{"compound": "VTiNbN3", "space_group": "I4mm", "method": "PW91", "density of states within about 0.2 eV of the Fermi energy [states/eV per atom]": 0.629}
{"compound": "Ta2Si", "space_group": "I4/mcm", "system": "under biaxial strain of +3% in the (110) plane", "method": "DFT-r2SCAN", "density of states within about 0.2 eV of the Fermi energy [states/eV per atom]": 0.533, "Drude plasma energy ħω_p averaged over directions [eV]": 3.627, "directionally averaged resistivity–mean free path product [10⁻¹⁶ Ω m²]": 15.64, "total energy per atom referenced to zero strain [meV atom⁻¹]": 37.15, "average in-plane normal stress (+ tensile, − compressive) [GPa]": 11.66}
{"compound": "In2NSb", "space_group": "P-4m2", "method": "DFT-r2SCAN", "density of states within about 0.2 eV of the Fermi energy [states/eV per atom]": 0.406, "average Fermi velocity [10⁵ m/s]": 4.703}
{"compound": "fcc La", "system": "(001)-plane biaxial strain: +2%, cell clamped out of plane", "method": "DFT-PBE", "density of states within about 0.2 eV of the Fermi energy [states/eV per atom]": 2.006, "average Fermi velocity [10⁵ m/s]": 3.879, "Drude plasma energy ħω_p averaged over directions [eV]": 4.992, "Drude ħω_p (ab-plane component) [eV]": 4.987, "Drude plasma energy ħω_p along the c axis [eV]": 5.002, "directionally averaged resistivity–mean free path product [10⁻¹⁶ Ω m²]": 8.390}